According to r2SCAN meta-GGA, Nb2Si (I4/mcm) has a density ρ of 7.275 g/cc, an average nearest-neighbor distance ⟨d_NN⟩ of 2.613 angstrom, a cell length a of 6.184 angstrom, a cell length c of 5.107 angstrom and an average nearest-neighbor distance at the 5-coordinate Nb site of 2.686 angstrom. At the r2SCAN meta-GGA level, CaCoGe (No. 12) (at 6 GPa) shows a density ρ of 5.268 g/cc, an average nearest-neighbor distance ⟨d_NN⟩ of 2.381 angstrom and a minimum Co–neighbor distance d_min of 2.266 angstrom. According to DFT (PBEsol), PbLaZnNbO6 (R3) has a density ρ of 7.747 g/cc, an average nearest-neighbor distance ⟨d_NN⟩ of 2.078 angstrom, a cell length a of 5.681 angstrom, a cell length c of 13.81 angstrom and an average nearest-neighbor distance at the 12-coordinate Pb site of 2.868 angstrom. At the DFT (PBEsol) level, CoLi3Pt12 (No. 123) shows a density ρ of 17.94 g/cc, an average nearest-neighbor distance ⟨d_NN⟩ of 2.698 angstrom, a cell length a of 3.823 angstrom, a cell length c of 15.33 angstrom and an average nearest-neighbor distance at the 12-coordinate Li site of 2.706 angstrom. At the r2SCAN meta-GGA level, Rb2SeSnTe (No. 11) shows a density ρ of 3.821 g/cc, an average nearest-neighbor distance ⟨d_NN⟩ of 3.008 angstrom, a cell length a of 9.501 angstrom, a b of 4.560 angstrom, a cell length c of 10.18 angstrom and a ∠(a, c) of the conventional cell of 102.0 deg. At the DFT (PBEsol) level, AuO2Y (No. 166) shows a density ρ of 8.162 g/cc, an average nearest-neighbor distance ⟨d_NN⟩ of 2.071 angstrom, a cell length a of 3.533 angstrom, a cell length c of 17.95 angstrom and an average nearest-neighbor distance at the 6-coordinate Y site of 2.265 angstrom. At the DFT (PBEsol) level, ordered In0.8Al0.2P0.4Sb0.6 (No. 5) shows a density ρ of 6.515 g/cc, an average nearest-neighbor distance ⟨d_NN⟩ of 2.780 angstrom, a cell length a of 3.098 angstrom, a b of 39.07 angstrom, a cell length c of 4.143 angstrom and a ∠(a, c) of the conventional cell of 111.8 deg. At the DFT (PBEsol) level, Bi6GeTe3Se2 (C2/m) shows a density ρ of 8.796 g/cc, an average nearest-neighbor distance ⟨d_NN⟩ of 3.005 angstrom, a cell length a of 7.053 angstrom, a b of 12.71 angstrom, a cell length c of 8.270 angstrom and a ∠(a, c) of the conventional cell of 108.0 deg. According to DFT (PBEsol), Fe6Mn5Ni (Immm) (remark: doubtful) has a density ρ of 8.907 g/cc, an average nearest-neighbor distance ⟨d_NN⟩ of 2.432 angstrom, a cell length a of 3.451 angstrom, a b of 6.990 angstrom, a cell length c of 10.33 angstrom and an average nearest-neighbor distance at the 12-coordinate Mn site of 2.447 angstrom. At the DFT (PBEsol) level, CMn2 (No. 58) shows a density ρ of 7.235 g/cc, an average nearest-neighbor distance ⟨d_NN⟩ of 1.913 angstrom, a cell length a of 4.343 angstrom, a b of 4.611 angstrom, a cell length c of 2.793 angstrom and an average nearest-neighbor distance at the 3-coordinate Mn site of 1.918 angstrom. As measured, La2O7Si2 (monoclinic, P21/c) has a density of 4.85 g/cm³. At the r2SCAN meta-GGA level, La2O7Si2 (No. 227) shows a density ρ of 5.940 g/cc, an average nearest-neighbor distance ⟨d_NN⟩ of 1.958 angstrom, a cell length a of 9.991 angstrom and an average nearest-neighbor distance at the 2-coordinate La site of 2.163 angstrom. At the r2SCAN meta-GGA level, ordered Ta0.5Nb0.5As (No. 8) shows a density ρ of 9.919 g/cc, an average nearest-neighbor distance ⟨d_NN⟩ of 2.616 angstrom, a cell length a of 13.86 angstrom, a b of 3.454 angstrom, a cell length c of 5.990 angstrom and a ∠(a, c) of the conventional cell of 98.25 deg. According to r2SCAN meta-GGA, Co3CuTaTi (No. 160) (remark: doubtful: the cells may be in different spin or electronic states, so their differences needn't come from the stated change) has a density ρ of 10.51 g/cc, an average nearest-neighbor distance ⟨d_NN⟩ of 2.462 angstrom, a cell length a of 4.762 angstrom, a cell length c of 11.33 angstrom and an average nearest-neighbor distance at the 16-coordinate Ti site of 2.796 angstrom. According to r2SCAN meta-GGA, K3AlP2 (C2/c) has a density ρ of 1.530 g/cc, an average nearest-neighbor distance ⟨d_NN⟩ of 2.731 angstrom, a cell length a of 14.20 angstrom, a b of 8.378 angstrom, a cell length c of 7.813 angstrom and a ∠(a, c) of the conventional cell of 105.5 deg. At the r2SCAN meta-GGA level, La3O3Se (No. 148) shows a density ρ of 5.894 g/cc, an average nearest-neighbor distance ⟨d_NN⟩ of 2.513 angstrom, a cell length a of 7.048 angstrom, a cell length c of 21.37 angstrom and an average nearest-neighbor distance at the 6-coordinate Se site of 3.121 angstrom. In the lab, NaSbSe2 (β, NaCl type, high-temperature modification, Fm-3m) shows a density of 4.68 g/cm³ (directly measured, not X-ray density). According to DFT (PBEsol), NaSbSe2 (No. 166) has a density ρ of 4.953 g/cc, an average nearest-neighbor distance ⟨d_NN⟩ of 2.907 angstrom, a cell length a of 4.089 angstrom, a cell length c of 21.02 angstrom and an average nearest-neighbor distance at the 6-coordinate Na site of 3.011 angstrom.